Computed values

| crystal | symmetry | method | result |
|---|---|---|---|
| SnInCl3 | No. 161 | r2SCAN+rVV10 | mean Bader basin volume V_Bader of In 31.0 Å³; mean Bader basin volume V_Bader of Sn 24.6 Å³; mean Bader basin volume V_Bader of Cl 30.7 Å³ |
| 6H-Ru2SmBa3O9 | - | r2SCAN | mean Bader basin volume V_Bader of Ba 23.2 Å³; mean Bader basin volume V_Bader of Sm 14.5 Å³; mean Bader basin volume V_Bader of Ru 9.9 Å³; mean Bader basin volume V_Bader of O 13.4 Å³ |
| ZnMoZr2 | No. 123 | r2SCAN | mean Bader basin volume V_Bader of Zr 15.8 Å³; mean Bader basin volume V_Bader of Mo 22.7 Å³; mean Bader basin volume V_Bader of Zn 20.3 Å³ |
| mercury(II) sulfate (HgSO4) | No. 31 | r2SCAN | mean Bader basin volume V_Bader of Hg 17.9 Å³; mean Bader basin volume V_Bader of S 3.5 Å³; mean Bader basin volume V_Bader of O 13.9 Å³ |
| IrZr6N4 | No. 63 | r2SCAN | mean Bader basin volume V_Bader of Zr 13.0 Å³; mean Bader basin volume V_Bader of Ir 27.8 Å³; mean Bader basin volume V_Bader of N 12.9 Å³ |
| Mg2Ag3 | C2/m | r2SCAN | mean Bader basin volume V_Bader of Mg 6.5 Å³; mean Bader basin volume V_Bader of Ag 25.3 Å³ |
| AlLaGeO5 | No. 15 | r2SCAN | mean Bader basin volume V_Bader of La 17.7 Å³; mean Bader basin volume V_Bader of Al 3.3 Å³; mean Bader basin volume V_Bader of Ge 7.6 Å³; mean Bader basin volume V_Bader of O 13.4 Å³ |
| Bi6AuRh | No. 148 | r2SCAN+rVV10 | mean Bader basin volume V_Bader of Rh 20.6 Å³; mean Bader basin volume V_Bader of Au 26.1 Å³; mean Bader basin volume V_Bader of Bi 29.5 Å³ |
| Pu3Br7Cl | P3m1 | r2SCAN+rVV10 | mean Bader basin volume V_Bader of Pu 22.3 Å³; mean Bader basin volume V_Bader of Br 40.8 Å³; mean Bader basin volume V_Bader of Cl 32.0 Å³ |
| Sr2As3 | Pnna | r2SCAN+rVV10 | mean Bader basin volume V_Bader of Sr 19.4 Å³; mean Bader basin volume V_Bader of As 31.6 Å³ |
| Ti2LaSr3O8 | No. 1 | r2SCAN+U | mean Bader basin volume V_Bader of Sr 16.4 Å³; mean Bader basin volume V_Bader of La 18.8 Å³; mean Bader basin volume V_Bader of Ti 7.1 Å³; mean Bader basin volume V_Bader of O 14.0 Å³ |
| tristrontium phosphate (Sr3(PO4)2) | No. 14 | r2SCAN | mean Bader basin volume V_Bader of Sr 18.5 Å³; mean Bader basin volume V_Bader of P 2.9 Å³; mean Bader basin volume V_Bader of O 19.0 Å³ |